First-principles data

crystal; case; functional; remark; log10 of the uptake rate on hydroxylated Si over that on HfO2 (250 °C); log10 of the uptake rate on hydroxylated Si over that on HfO2 (400 °C); log10 of the uptake rate on hydroxylated Si over that on HfO2 (550 °C)
Si(100)-(2×1), with one OH and one H on each dimer, and every OH on the same side of the row versus amorphous HfO2 with 6.7 OH per nm²; initial uptake of MoO2Cl2 with no inhibitor, precursor at 10 Pa; transition-state theory on r2SCAN+rVV10 (no better than guessing on published processes); "this method missed its lab check on sticking probabilities; first steps on ideal surfaces, not a film's selectivity; one patch of a glass that a learned potential made; this approach missed its lab check on selectivity"; -2.6; -3.2; -3.5